Calculated properties

ZnTeO4 (P2/c) (under an applied pressure of 12 GPa) was studied in HSE, where its calculated smallest direct gap equals 3.529 eV.